r2SCAN gives Sr(PF₆)Cl (space group No. 160) a distance to the next valence band of 0.54 eV.
r²SCAN+U gives Bi₅FeTi₃O₁₅ (space group No. 8) a sizes of spin moments (with spin-orbit coupling, Fe) of 3.87 μB.
r2SCAN gives ScMg₅ (space group No. 12) a field gradient Vzz (Sc) of -2.04 ×10²¹ V/m², a field gradient's asymmetry (Sc) of 0.50, a quadrupole coupling size (Sc) of 10.8 MHz and a highest NQR line (Sc) of 2.26 MHz.
r2SCAN gives Ni₂CuZn₃ (space group No. 123) an interband ε2 (0.5 eV) of 57, an interband ε2 (0.75 eV) of 36, an interband ε2 (1 eV) of 23, an interband ε2 (1.25 eV) of 18, an interband ε2 (1.5 eV) of 16 and an interband ε2 (2 eV) of 11.